Calculated properties

* rhombohedral Pd₂NiSn₄ (R3̄m), +4.5% uniaxial strain along [1-100], other dimensions held: HSE electronic density of states near the Fermi level (within about 0.2 eV) 0.310 states/eV per atom, ΔE vs. the undeformed cell 17.02 meV per atom, uniaxial stress (tension positive) 5.728 GPa